Calculated properties

## cubic Au in #225, H_i–v_Au pair
DFT (PBEsol) results
remark: not checked against measurements
relative formation energy of H (most stable site = 0): 0.28 eV